Computed values

CaLa₂Ni₂ (100) surface in Cmmm, 6.2 Å film
functional: DFT-HSE06
remark: doubtful: it includes the strain energy of another functional's geometry
surface energy σ: 0.81 J/m²

RuCo₂Ni₂Al₅ (010) surface in Amm2, 4.0 Å film
functional: DFT-r2SCAN
remark: doubtful: it includes the strain energy of another functional's geometry
surface energy σ: 2.20 J/m²

AgCuAl (010) surface in P2₁/m, 6.6 Å film
functional: vdW-DF-C09
surface energy σ: 1.43 J/m²

ScZrGa₄ (010) surface in Imm2, 9.8 Å film
functional: HSE12
remark: doubtful: it includes the strain energy of another functional's geometry
surface energy σ: 1.67 J/m²